Calculations on cobalt substituting for nickel (Co_Ni) in orthorhombic NiSi (Pnma) with GGA-PBEsol (remark: not checked against measurements) yield a relaxation volume of -0.7 Å³, a slope of the defect formation energy versus biaxial strain in the (001) plane (tensile positive) of 34 meV/% and a ∂E_form/∂ε for [100] uniaxial loading with free lateral relaxation, tensile strain positive of 2 meV/%.

Calculations on the reaction N-H* + HBpin → N-B(pin)* + H2 (HBpin = pinacolborane) on amorphous Si3N4 surface with 4.3 NH2 nm⁻² and 4.3 NH nm⁻² (in-plane cell area 1.16 nm²) with HSE06-D3(BJ)//r2SCAN+rVV10 (remark: not checked against measurements; its edge-sharing tetrahedra may be unusually reactive; one patch of a glass that a learned potential made; the slab has a lower form) yield a reaction energy from the separated reactants to the adsorbed products of -1.23 eV, a reaction energy between isolated reactants and isolated products of -1.15 eV, a ΔE, separated reactants → separated products, annealed surface of -1.24 eV and a desorption energy of the gaseous by-product of 0.08 eV.

With r2SCAN+rVV10, we obtain for the Cu(111) surface carrying 18.2 adsorbed chlorine atoms per nm², with no termination before adsorption (0.66 nm² slab cell) (remark: a rebuilt layer, which a real surface needn't reach; r2SCAN+rVV10's magnetism here may be an artefact) a broken back-bond count per simulation cell of 38.

Calculations on the isolated neutral Ga–Cd diatomic system (lowest electronic state found, unrestricted calculation) with scalar-relativistic r2SCAN yield a mean-square total spin ⟨S²⟩ at a distance of 0.7 Å of 0.76, a mean-square total spin ⟨S²⟩ at a distance of 0.8 Å of 0.76, a mean-square total spin ⟨S²⟩ at a distance of 0.9 Å of 0.76, a mean-square total spin ⟨S²⟩ at a distance of 1 Å of 3.75, a mean-square total spin ⟨S²⟩ at a distance of 1.1 Å of 3.76 and a mean-square total spin ⟨S²⟩ at a distance of 1.2 Å of 3.76.

With r2SCAN+rVV10, we obtain for a surface Ir atom (bonded to 9 Ir, and to C of the adsorbate; 0.1 Å above the adsorbate-free surface's top heavy atom) beside the adsorbed product of the step Me* → CH2* + H* (earlier: Me is adsorbed alone) on bare Ir(111) (coverage 0.98 per nm²) (remark: the product may have lower forms) an Ir-Ir bond length (min) of 2.67 Å, a maximum Ir–Ir bond length of 2.78 Å and an interatomic distance of the Ir-C bond (substrate to adsorbate) of 2.05 Å.

With r2SCAN on r2SCAN+rVV10 geometries, we obtain for the reaction Ge-S + H2O → Ge-OH + H-S of one molecule with one Ge-S bond in GeS2 (amorphous) (one representative site, d(Ge–S) = 2.22 Å, ∠Ge–S–Ge = 100°, attacked Ge bound to 4 S, leaving S to 2 Ge) (remark: the same calculation in r2SCAN+rVV10 missed its lab check on reaction energies; a learned potential made the glass) an energy change on reaction, starting from the free gas and the gas-free glass (negative when favoured) of 0.69 eV.

With r²SCAN, we obtain for an O atom (bonded to 2 In and 2 Zn at 1.87 to 2.26 Å) in a-InGaZnO4 (defect-free quenched configuration #8) (remark: such values missed their lab check; a learned potential made the glass) a nuclear quadrupole coupling constant C_Q of ¹⁷O of -1.13 MHz and an asymmetry parameter of the nuclear quadrupole interaction of 0.87.

Calculations on a freestanding HfO2 membrane with (111) faces and 5 cation layers, derived from the polar oIII polymorph (Pca2_1) (polar c axis, 1 O replaced by N on the positive surface and as many H⁺ adsorbed on the negative surface per 45 Å² cell) with r2SCAN+rVV10 (remark: not checked against measurements) yield a polar displacement at the film centre normalised to bulk, projected on the bulk polarisation direction of 101 %, a magnitude of the cation off-centring relative to the anions, parallel to the surface, at the centre of the film of 0.227 Å and a polar displacement of cations relative to anions at the film center, toward the positive surface of 0.181 Å.